Calculated properties

Crystal	Space group	System	Functional	Remark	Result
tetragonal CeTiGe	P4/nmm	(0 0 1) face, 15.5 Å thick film	MACE-MPA-0 (machine-learned potential)	-	E_surf 0.51 J m-2
Bi₂SSeI₂	-	Te-for-I substitution (site 2 of 2) in a sheet, sublattice concentration 1/12	HSE06	doubtful	IP 6.55 eV
trigonal Ti₂HfCN₂	P-3m1	-	PET-OMAD-S (machine-learned potential)	-	elastic stiffness constant C44 191.5 GPa; ν (Hill average) 0.223
rhombohedral In₃AlP₃As	R3m	Se-for-As substitution (next to 4 In), sublattice concentration 1/6	PET-MAD-S 1.6+D3(BJ) (machine-learned potential)	-	energy of substitution -0.52 eV
Cu6Al	R-3m	(11-20) surface, 6.5 Å film	EAM (force field)	-	E_surf 1.40 J m-2
NiAs-type scandium monotelluride	-	-	SCAN	-	electronic density of states near the Fermi level (within about 0.4 eV) 0.751 states/eV per atom
cubic CuAuSn	F-43m	neutral missing Sn atom, 24-atom supercell, referenced to the pure elements	mBEEF	doubtful: it includes the strain energy of another functional's geometry	defect formation energy 1.70 eV
trigonal YInSe₃	P3m1	sheet, 1 monolayer	N12-SX	doubtful	IP 7.31 eV